DFT results

crystal  symmetry  system  method  remark  result
Co4Pt  I4/m  -  r²SCAN  -  net magnetic moment 1.6 μB/atom
Ag₂SiTe₃  Cmc2₁  -  AM05  -  theoretical smallest direct gap 0.542 eV
Zn₅YSb  P4/mmm  -  HSE  -  lowest optical phonon at the zone centre (negative if imaginary) -39.03 cm⁻¹
Mo₃Ti₂Nb  Amm2  -  HISS  -  theoretical band gap 0.0 eV
Al₃N₂P  P31m  in the Ga₃N₂P lattice  r²SCAN  -  theoretical smallest direct gap 1.756 eV
MgTl₂SiS₄  I4̄2m  -  AM05  without LO-TO splitting  highest zone-center phonon frequency 501 cm-1
Ga₃InBa  I4̄m2  +3% (001) biaxial strain  HSE  -  lowest optical phonon at the zone centre (negative if imaginary) 47.74 cm⁻¹
Ni₇Ge  Fm3̄m  -  HSE  doubtful  volume 11 Å³/atom